r²SCAN+rVV10 gives an Ag3Sb4Te8(010) slab (P2/m, No. 10) (remark: perhaps lowered by a distortion) a surface energy per unit area of 0.18 J/m2.
DFT-r2SCAN predicts that a scheelite-type lead tungstate(101) slab has a surface energy per unit area of 0.33 J/m2.
r²SCAN+rVV10 gives a Zr4SiC2(023) slab (Cmcm, No. 63) a surface energy per unit area of 2.25 J/m2.
r²SCAN+rVV10 gives a MAX-phase Ti2GaN(10-11) slab a surface energy per unit area of 2.27 J/m2.
DFT-r2SCAN predicts that a Sc4Ge3(310) slab (I-43d, No. 220) has a surface energy per unit area of 1.48 J/m2.
DFT-r2SCAN predicts that a Mo6Co7(0001) slab (R-3m, No. 166) has a surface energy per unit area of 2.88 J/m2.
DFT-PBEsol gives an Al4SiO8(20-1) slab (C2/m, No. 12) a surface energy per unit area of 1.10 J/m2.
r²SCAN+rVV10 predicts that the (011) surface of Sc5SbSe4 (Immm) has a surface energy per unit area of 0.85 J/m2.
DFT-r2SCAN gives a Zr5Pb2C3(01-15) slab (R-3m, No. 166) a surface energy per unit area of 1.73 J/m2.
DFT-r2SCAN gives a BaZn11(210) slab (I41/amd, No. 141) a surface energy per unit area of 0.96 J/m2.
r²SCAN+rVV10 gives a Ruddlesden-Popper Ba3Zr2S7(100) slab (I4/mmm, No. 139) a surface energy per unit area of 0.65 J/m2.
r²SCAN+D4 predicts that a Bi2AsS2(100) slab (P-1, No. 2) has a surface energy per unit area of 0.18 J/m2.
DFT-r2SCAN gives an Y3O4Br(001) slab (Cmcm, No. 63) a surface energy per unit area of 0.88 J/m2.
DFT-r2SCAN gives a SrMg3SiN4(112) slab (I41/a, No. 88) a surface energy per unit area of 1.79 J/m2.
RPBE predicts that a CuGa(210) slab (Pnma, No. 62) has a surface energy per unit area of 0.59 J/m2.
DFT-r2SCAN predicts that a HfZr2N4(100) slab (Pnma, No. 62) has a surface energy per unit area of 1.70 J/m2.